Calculated properties

With PBEsol, we obtain for the band of the C-O stretch of O bonded to C and Hf (mixed with the Si-O stretch of O bonded to Hf and Si; the lower in wavenumber of 2 such; one mode per cell) at the reacting site after the step O-HfCl3* + iPrOH → O-HfCl2(OiPr)* + HCl (earlier: HfCl4 binds at O-H and loses Cl as HCl) on α-cristobalite SiO₂(101) surface with 4.9 single silanol groups per nm² (1.6 nm² per periodic cell) (remark: not checked against measurements; another conformer than in r2SCAN+rVV10; the product may have lower forms; rough, from few k-points) an IR band intensity per simulation cell (sum over both field directions parallel to the surface) of 43 km/mol.
With PBEsol, we obtain for the band of the wag of NH2 bonded to Si (2 modes per cell) at the reacting site before the step N-H* + Hf(NEtMe)4 → N-Hf(NEtMe)3* + HNEtMe on Si(100)-(2×1), with one NH2 and one H on each dimer, and every NH2 on the same side of the row (1.2 nm² cell) (remark: not checked against measurements) an out-of-plane IR intensity per cell of 98 km/mol.
With rev-vdW-DF2, we obtain for the band of the Si-O stretch of O bonded to three Ru and Si (mixed with the symmetric Ru-O stretch of O bonded to three Ru and Si; one mode per cell) at the reacting site after the step SiMe3(NMe2) → SiMe3* + NMe2* on Ru(0001) + 1/4 ML O (hcp hollows, 2×2) (1.0 nm² per periodic cell) (remark: not checked against measurements; the product may have lower forms) an out-of-plane IR intensity per cell of 69 km/mol.
Calculations on the band of the antisymmetric Si-N stretch of N bonded to Hf and two Si (one mode per cell) at the reacting site after the step N-HfCl3* + N2H4 → N-HfCl2(NHNH2)* + HCl (earlier: HfCl4 binds at N-H and loses Cl as HCl) on (0001)-oriented β-Si₃N₄ with 6.0 NH₂ and 6.0 NH surface species per nm² (1.5 nm² per periodic cell) with PBEsol (remark: not checked against measurements; the product may have lower forms) yield an out-of-plane IR intensity per cell of 48 km/mol.